r²SCAN run on Pt6Sc5Zr [Immm, orthorhombic] finished: Fermi-level density of states g(EF) in the presence of SOC = 0.65 per eV per atom, binding energy per atom relative to free atoms (SOC included) = 5.94 eV/atom
r²SCAN run on GaGe3Pd4Y2 [P-4m2, tetragonal] finished: color coordinate L* = 78, a* = 2, CIE 1976 b* coordinate = 14, C* (CIELAB color) = 14
r2SCAN+rVV10 run on BaSrS2 [R3m] finished: Sr NQCC (absolute value) = 4.65 MHz, maximum strontium nuclear quadrupole resonance (NQR) frequency = 0.774 MHz
HSE06 run on AgKTe [P63/mmc, hexagonal] finished: computed energy gap = 1.42 eV